monoclinic CdZn5Se3Te3 (No. 8), lithium on the zinc site (Li_{Zn}) (site 3 of 5), 1 of 15 replaced
functional: r2SCAN
lattice constant a: 15.72 Å
lattice constant b: 4.202 Å
lattice constant c: 10.01 Å
mean distance from the doped site to its 4 nearest neighbours: 2.579 Å
change in volume per atom: -0.043 %